Computed values

| Formula | Theory | Remark | Result |
|---|---|---|---|
| the reaction CH3C(O)CHC(C)O* → CH3C(O)CHCC* + O* on Si-terminated CoSi2(111) | r2SCAN+rVV10//rev-vdW-DF2 | the same calculation in rev-vdW-DF2 missed its lab check; the surface itself rearranges | activation barrier from the adsorbed reactant 0.84 eV |
| COOH* dissociation into CO* and OH* on the Al/Sc-terminated Al$_{3}$Sc(111) surface | rev-vdW-DF2 | not checked against measurements | reaction energy (each species adsorbed separately) -1.10 eV |